| compound | system | method | remark | result |
|---|---|---|---|---|
| wurtzite Ga0.75Sc0.25N with compensating vacancies on 2.08% of the cation sites and compensating vacancies on 2.08% of the N sites | stress-free, one quasi-random Ga35Sc12N47 cell | PBEsol | the same calculation in r2SCAN+rVV10 missed its lab check | electronic dielectric constant in the basal plane 6.20; ε$_∞$,∥ 6.38 |
| gas-phase dissociation LaCl3(NHMe2) → LaCl3 + HNMe2 | - | ωB97M-V//ωB97X-D3(BJ) | not checked against measurements | BDE at 0 K 1.43 eV |
| A-type La$_2$O$_3$ | Al$_\text{La}$ defect, ground-state structure at each charge state q | DD-r²SCAN | not checked against measurements | (0/1+) donor level above the valence band 1.24 eV; pressure dependence of the (+1/0) level above E$_V$, d(E$_T$ − E$_V$)/dP -3 meV/GPa; d[E$_C$ − ε(+1/0)]/dP 6 meV/GPa |
| TiCl$_4$ on hydroxylated α-Al$_2$O$_3$(0001) (5.1 terminal OH, 5.1 bridging OH per nm²) | coverage 0.73 × 10¹⁴ cm⁻², molecular state | rev-vdW-DF2//r²SCAN+rVV10 | not checked against measurements | adsorbate binding energy E$_b$ (more negative = stronger binding) -0.89 eV |